formula & theory & energy change from the start [eV] \\
\hline
Si: the Si(001) surface with 2 C and 1 O added, structure 45a3dc & PBEsol & -1.57 \\